K2Ca3F8 (C2/m)
functional: r2SCAN shifted to the HSE06 gap
direct optical absorption onset E_onset at 1 μm⁻¹: 8.66 eV
calculated onset–gap separation (E_onset − E_gap): 0.13 eV
direct optical absorption onset E_onset at 10 μm⁻¹: 9.39 eV
coefficient of direct absorption for 589 nm light: 0.00 per μm
η_max of an ideal 0.5 μm thick solar cell (direct transitions only): 0.0 %